DFT results

Q: What does G₀W₀@r2SCAN + r2SCAN relaxation energies give for arsenic incorporated on the aluminum sublattice (As_{Al}) in YAl3N4 (yttrium aluminum nitride) (Cm) (chemically ordered alloy, 2a site, 4 N neighbors, mean bond length 1.96 Å) (remark: the host's gap may be too narrow; not converged with the cell's size; not checked against measurements)?
A: The transition level ε(+2/0) measured from the VBM is 1.88 eV and the transition level ε(0/−2) measured from the VBM is 2.99 eV.

Task: estimate the hybrid DFT (HSE06) result for a tantalum interstitial (Ta_{i}) in 4H-SiC (P6_3mc) (most stable geometry for each charge state) (remark: not checked against measurements).
Answer: transition level ε(+2/+1) measured from the VBM 1.62 eV, pressure derivative of the (+2/+1) level position above the valence-band maximum 1 meV/GPa and pressure coefficient of the (+2/+1) transition level relative to the conduction band, as depth below the CBM 1 meV/GPa

Task: estimate the DD-RSH-CAM result for Re on Ga's site in wurtzite GaN (P63mc) (remark: spin-orbit coupling matters here, and is left out; less sure for a partly filled d or f shell).
Answer: transition level ε(+4/+3) measured from the VBM 0.46 eV, transition level ε(+4/+3) measured down from the CBM 3.17 eV, transition level ε(+3/+2) measured from the VBM 0.71 eV, transition level ε(+3/+2) measured down from the CBM 2.92 eV, transition level ε(+2/+1) measured from the VBM 2.43 eV and transition level ε(+2/+1) measured down from the CBM 1.21 eV

Q: What does DFT (r2SCAN) give for vanadium incorporated on the silicon sublattice in alpha-quartz SiO2 (N↑ − N↓ equivalent to 0 μB at q = +1 and 1 μB at q = 0) (remark: this method missed its lab check)?
A: The transition level ε(+1/0) measured from the VBM is 2.50 eV and the transition level ε(+1/0) measured down from the CBM is 4.11 eV.

Q: What does hybrid DFT (HSE06) give for silicon incorporated on the fluorine sublattice (Si_{F}) in rhombohedral AlF3 (remark: the host's gap may be too narrow)?
A: The transition level ε(−2/−3) measured from the VBM is 9.91 eV and the transition level ε(−2/−3) measured down from the CBM is 0.63 eV.

Q: What does r2SCAN+rVV10 on r2SCAN geometries give for an added Ru atom in a-HfO2 (lowest-energy site per supercell, averaged over supercells) (remark: not checked against measurements; a learned potential made the glass)?
A: The transition level ε(+4/+3) measured from the VBM is 1.12 eV, the transition level ε(+3/+2) measured from the VBM is 1.56 eV, the transition level ε(+2/+1) measured from the VBM is 2.39 eV, the transition level ε(+1/0) measured from the VBM is 2.42 eV and the transition level ε(0/−1) measured from the VBM is 3.66 eV.

Q: What does hybrid DFT (HSE06) give for boron incorporated on the tellurium sublattice (B_{Te}) in hexagonal MoTe2?
A: The transition level ε(0/−1) measured from the VBM is 0.36 eV and the transition level ε(0/−1) measured down from the CBM is 0.85 eV.

Q: What does r2SCAN+rVV10 with HSE06 band edges + a hydrogenic model with r2SCAN's band mass give for a copper interstitial (Cu_{i}) in cadmoselite (CdSe) (remark: a lower state may be missing; spin-orbit coupling matters here, and is left out; less sure for a partly filled d or f shell)?
A: The transition level ε(+1/0) measured from the VBM is 1.57 eV and the transition level ε(+1/0) measured down from the CBM is 0.02 eV.